{"compound": "Ir(CH2CHCH2)(CO)3(ads) → Ir(CH2CHCH)(CO)3(ads) + H(ads) on the Ir(100) surface", "method": "optB88-vdW//rev-vdW-DF2", "remark": "the same calculation in rev-vdW-DF2 missed its lab check; it probably has a faster way to split", "forward barrier E_a,fwd, referenced to the adsorbed reactant [eV]": 0.66, "TS energy vs. gas-phase reactant [eV]": -4.34}
{"compound": "reaction Rh(cyclo[CCH2CH2CHCHCH2CH2CH])(acac)* → Rh(acac)* + cyclo[CCH2CH2CHCHCH2CH2CH]* on Rh(100)", "system": "acac: acetylacetonate", "method": "rev-vdW-DF2", "remark": "this method missed its lab check; a much lower path may exist; DFT didn't follow the whole path", "forward barrier E_a,fwd, referenced to the adsorbed reactant [eV]": 1.46}
{"compound": "reaction Ru(cymene)(chd)* → Ru(cyclo[CH2CHCHCHCHCH])(cymene)* + H* on Ru(10-15) precovered with 5.9 NH per nm²", "system": "1.69 nm² cell, chd: 1,3-cyclohexadiene, cymene: p-cymene", "method": "r2SCAN+rVV10//rev-vdW-DF2", "remark": "the same calculation in rev-vdW-DF2 missed its lab check on clean surfaces' barriers; the layer rearranges into a higher form than its reference, and a lower one may exist; an adsorbate's ring lies on the surface, and has nearly left its metal; an adsorbed state may be short-lived; the search may have missed a lower arrangement of the layer", "forward barrier E_a,fwd, referenced to the adsorbed reactant [eV]": 0.33}